First-principles data

r²SCAN+rVV10 predicts that tricarbonyl(1,3-cyclohexadiene)ruthenium adsorbed on bare Cu(111) (coverage 1.14 per nm², reacted: split into RuC8H8O2 (on Cu) and CO (on Cu), 1 Ru-C bond opened) (remark: this method missed its lab check; other products may be lower) has an E_ads for reactive adsorption from the gas phase (negative if exothermic) of -1.91 eV.

rev-vdW-DF2//r²SCAN+rVV10 predicts that HCl adsorbed on fluorinated wurtzite ZnO(0001), with 5.6 bridging F per nm² (coverage 0.92 per nm², reacted: split into Cl (on Zn) and H (on O), 1 Cl-H bond opened) (remark: not checked against measurements; the slab has an unscreened polarization field) has an E_ads for reactive adsorption from the gas phase (negative if exothermic) of -1.22 eV.

RPBE-D3//r²SCAN+rVV10 predicts that H₂O₂ on Si(111) terminated by one CH₃ group per surface Si atom (coverage 0.87 per nm², reacted: split into OH2 (unbound) and O (on Si), 1 O-O and 1 O-H bonds opened and 1 O-H bond formed) (remark: not checked against measurements; other products may be lower) has an E_ads for reactive adsorption from the gas phase (negative if exothermic) of -3.83 eV.

ωB97M-V//r²SCAN+rVV10 gives CH2 adsorbed on α-cristobalite SiO2(101) with 4.9 single silanols per nm² (coverage 0.61 per nm², reacted: CH3 (with H from the surface, on O)) (remark: the same calculation in r2SCAN+rVV10 missed its lab check; other products may be lower) an E_ads for reactive adsorption from the gas phase (negative if exothermic) of -4.01 eV.

rev-vdW-DF2//r²SCAN+rVV10 predicts that GeCl₄ on Si₀.₅Ge₀.₅(100)-(2×1):H, one H on every dimer atom (coverage 0.82 per nm², reacted: split into GeCl3 (on Ge) and Cl (on Si), 1 Ge-Cl bond opened) (remark: not checked against measurements; one random arrangement of the alloy; other products may be lower) has an E_ads for reactive adsorption from the gas phase (negative if exothermic) of -1.01 eV.

rev-vdW-DF2 gives MoO2Cl2 adsorbed on bare TiN(111), ending in Ti (coverage 1.08 per nm², reacted: split into MoO2Cl (on Ti) and Cl (on Ti), 1 Mo-Cl bond opened) (remark: the same calculation in r2SCAN+rVV10 missed its lab check; other products may be lower) an E_ads for reactive adsorption from the gas phase (negative if exothermic) of -9.08 eV.

RPBE-D3//r²SCAN+rVV10 predicts that GeH4 adsorbed on bare AlN(10-10) (coverage 1.08 per nm², reacted: split into GeH3 (on N) and H (on Al), 1 Ge-H bond opened) (remark: not checked against measurements; other products may be lower) has an E_ads for reactive adsorption from the gas phase (negative if exothermic) of -1.83 eV.

HSE06-D3//r²SCAN+rVV10 predicts that MoF₆ on β-Si₃N₄(0001) with surface coverages of 6.0 NH₂/nm² and 6.0 NH/nm² (coverage 0.67 per nm², reacted: split into MoNH2F5 (with NH2 from the surface, unbound) and F (on Si), 1 Mo-F bond opened) (remark: not checked against measurements; other products may be lower) has an E_ads for reactive adsorption from the gas phase (negative if exothermic) of -1.57 eV.

rev-vdW-DF2 predicts that SiMe3Cl adsorbed on W(110), with half a layer of O in threefold hollows (2×1) (coverage 0.88 per nm², reacted: split into SiC3H9 (on O) and Cl (on W), 1 Si-Cl bond opened) (remark: not checked against measurements; other products may be lower) has an E_ads for reactive adsorption from the gas phase (negative if exothermic) of -1.55 eV.

RPBE-D3//r²SCAN+rVV10 predicts that AlMe2(OiPr) adsorbed on bare bixbyite In2O3(111) (coverage 0.56 per nm², reacted: split into AlC4H10O (on In and O) and CH3 (on O), 1 Al-C bond opened) (remark: not checked against measurements; electrons probably enter the slab's conduction band, so it's sensitive to the cell and method; counts from the monomer, though the vapour can be largely dimers; other products may be lower) has an E_ads for reactive adsorption from the gas phase (negative if exothermic) of -2.98 eV.

rev-vdW-DF2//r²SCAN+rVV10 predicts that CO adsorbed on Ge(100)-(2×1), with one OH and one H on each dimer, and every OH on the same side of the row (coverage 0.78 per nm², reacted: CHO2 (with OH from the surface, on Ge)) (remark: not checked against measurements; other products may be lower) has an E_ads for reactive adsorption from the gas phase (negative if exothermic) of -1.13 eV.

rev-vdW-DF2//r²SCAN+rVV10 gives hexafluoroacetylacetone (enol) adsorbed on bare rutile SnO2(110) (coverage 0.78 per nm², reacted: split into C5HO2F6 (on Sn) and H (on O), 1 O-H bond opened) (remark: not checked against measurements; depends on the slab's thickness; other products may be lower) an E_ads for reactive adsorption from the gas phase (negative if exothermic) of -2.51 eV.

vdW-DF2 gives OH adsorbed on θ-TaN(0001), with a full layer of NH in the places of the next N (coverage 1.12 per nm², reacted: OH2 (with H from the surface, unbound)) (remark: not checked against measurements; an idealized termination; other products may be lower) an E_ads for reactive adsorption from the gas phase (negative if exothermic) of -2.41 eV.

rev-vdW-DF2 gives TiCl₄ adsorbate on a clean TiSi₂(001) substrate (C54 phase) (coverage 0.64 per nm², reacted: split into TiCl3 (on Si and Ti) and Cl (on Ti), 1 Ti-Cl bond opened) (remark: not checked against measurements; the thin slab distorts; the surface is metastable, as it has a lower form) an E_ads for reactive adsorption from the gas phase (negative if exothermic) of -4.21 eV.

ωB97M-V//r²SCAN+rVV10 gives Sn(NMe2)4 adsorbed on amorphous InGaZnO4 with 6.9 OH per nm² (coverage 0.86 per nm², reacted: SnC8H25N4 (with H from the surface, on Ga and O)) (remark: not checked against measurements; one small patch, and a learned potential made the glass; the surface is metastable, as it has a lower form; other products may be lower) an E_ads for reactive adsorption from the gas phase (negative if exothermic) of -2.52 eV.

HSE06-D3//r²SCAN+rVV10 predicts that Ti(OiPr)4 adsorbed on bare monoclinic ZrO2(-111) (coverage 0.56 per nm², reacted: split into TiC9H21O3 (on O and Zr) and C3H7O (on Zr), 1 Ti-O bond opened) (remark: not checked against measurements; other products may be lower) has an E_ads for reactive adsorption from the gas phase (negative if exothermic) of -4.14 eV.